[r²SCAN0] Ba8N4BrClI2 in P2/m (remark: doubtful: it includes the strain energy of another functional's geometry): energy of mixing from Ba4N2BrI and Ba4N2ClI in the R-3m structure = 1.741 meV/atom
[DFT-PBEsol] In5N2PAs2 in Imm2: transverse speed of sound in a polycrystal = 2.329 km/s, elastic Debye temperature = 278.2 K
[DFT (r2SCAN)] PdCuSn2 in P-3m1, neutral Cu-on-Pd antisite, 36-atom cell: density of states within about 0.4 eV of the Fermi level = 0.324 states/eV per atom
[DFT (r2SCAN)] SnGeSe4 in P-42c, neutral Se vacancy, 24-atom cell, from the pure elements: formation energy = 1.49 eV
[hybrid DFT (HSE06)] Sr-In-Sn compound SrInSn4 in Immm, (010) face, slab thickness = 10.5 Å: calculated band gap = 0.00 eV
[DFT (LDA)] ordered Zr0.75Ti0.25S2 in R-3m, 2D slab, number of layers: 2: electron affinity = 5.96 eV
[HISS] Ge5Si4C in R3m, (11-20) face, slab thickness = 7.6 Å: ionization energy = 5.03 eV
[optPBE-vdW] Ca-Mg-Au-Al compound CaMgAuAl in C2/m, (001) face, slab thickness = 15.1 Å: work function = 3.45 eV
[DFT (r2SCAN)] MgHg3ZnTe5 (magnesium mercury zinc telluride) in Cm, Se_Te defect (site 3 of 5), on 1 of 15 sublattice sites: substitution energy = -0.05 eV
[PBEsol+DMFT] Rh-Co compound Rh3Co4 in R3m, Ru_Co defect (site 3 of 4), 25% Ru doping: largest lasting moment of a d shell in the paramagnet = 0.913 μB, largest instantaneous moment of a d shell = 1.690 μB
[hybrid DFT (HSE06)] orthorhombic lead chloride, (001) face, slab thickness = 5.0 Å: calculated band gap = 3.46 eV; vs observed: bulk PbCl2 (orthorhombic, Pnma): band gap = 4.88 eV (298 K)
[DFT (r2SCAN)] NiBiTe (nickel bismuth telluride) in P3m1, (11-20) face, slab thickness = 16.0 Å: work function = 4.64 eV